CuRu2S2Cl in I4/mmm
functional: r2SCAN
mass density: 5.80 g cm⁻³
E_compound − E_competing phases: 96 meV atom⁻¹
cohesive energy: 4.41 eV per atom
DOS at the Fermi level: 0.28 per eV per atom

LiGdMgSiO4F2 in I41/acd
functional: r2SCAN+U ΔSCF, scaled to measurement
remark: in a strongly distorted host
predicted lowest Ce³⁺ 4f → 5d excitation energy: 3.08 eV

CsNbTeO6 in Ima2
functional: r2SCAN
K0: 121 GPa

(101)-oriented Mg3In2Sn3As8 surface in P-42m
functional: r2SCAN+rVV10
surface energy γ: 0.74 J/m²

ZnSnP2 in P-3m1
functional: PBEsol
E_f: -0.10 eV per atom
measured: ZnSnP2 (I-42d): formation enthalpy = -0.224 eV/atom

BiTiSbO6 in P312
functional: HSE06
computed E_gap: 3.09 eV

HfZr2TiC2N2 in Cmmm
functional: PBEsol
E_f: -1.44 eV per atom

(001)-oriented InBi surface in P4/nmm
functional: RPBE
E_ads of CO (RPBE): -0.01 eV
E_ads of COOH (RPBE): 0.66 eV
CO adsorption energy minus COOH adsorption energy using the RPBE functional: -0.67 eV

Sc6GeN5 in P4mm, spin polarization neglected
functional: r2SCAN
volume per atom: 13.4 Å^3/atom

TiTaCo in I4mm
functional: PBEsol
K0: 194 GPa

HfZr4Ge3 in I4/mcm
functional: PBEsol
volume per atom: 18.9 Å^3/atom

TiCd2 in I4/mmm, spin polarization neglected
functional: r2SCAN+rVV10
volume per atom: 18.9 Å^3/atom